Q: What does PBEsol give for a perfect crystal of fcc Cu (pulled normal to (210) at 0 K with the lateral lattice held and no shear, in its smallest cell, which allows no slip, tension positive)?
A: The normal stress (at 0% strain) is 0.1 GPa, the normal stress (at 3% strain) is 6.1 GPa, the normal stress (at 6% strain) is 10.9 GPa, the normal stress (at 9% strain) is 14.7 GPa, the normal stress (at 12% strain) is 17.7 GPa and the normal stress (at 15% strain) is 19.8 GPa.

Q: What does PBEsol give for interstitial O at the Σ7 (321)[-111] symmetric tilt grain boundary in bcc W (one O atom per 0.38 nm² of boundary, pulled along its normal at 0 K with the lateral lattice held, 60-site bicrystal 5.5 Å across at its narrowest with boundaries 13 Å apart, strain counted from the clean bicrystal's length, tension positive)?
A: The normal stress (at 0% strain) is -7.1 GPa, the normal stress (at 3% strain) is 6.6 GPa, the normal stress (at 6% strain) is 17.8 GPa, the normal stress (at 9% strain) is 26.2 GPa, the normal stress (at 10.5% strain) is 29.4 GPa and the normal stress (at 11.25% strain) is 30.6 GPa.

Q: What does r2SCAN give for the Σ9 (114)[1-10] symmetric tilt grain boundary in bcc Mo (pulled along its normal at 0 K with the lateral lattice held, 36-site bicrystal 4.5 Å across at its narrowest with boundaries 14 Å apart, 520 eV cutoff, strain counted from the clean bicrystal's length, tension positive)?
A: The normal stress (at 0% strain) is 0.1 GPa, the normal stress (at 3% strain) is 9.8 GPa, the normal stress (at 6% strain) is 17.8 GPa, the normal stress (at 9% strain) is 23.8 GPa and the normal stress (at 12% strain) is 27.3 GPa.

Q: What does RPBE give for Hg substituting for Al at the Σ7 (321)[-111] symmetric tilt grain boundary in fcc Al (one Hg atom per 0.30 nm² of boundary, pulled along its normal at 0 K with the lateral lattice held, 52-site bicrystal 4.9 Å across at its narrowest with boundaries 14 Å apart, strain counted from the clean bicrystal's length, tension positive) (remark: not fully relaxed; a rearranged structure's, as it has already given way in part)?
A: The normal stress (at 24% strain) is 3.3 GPa.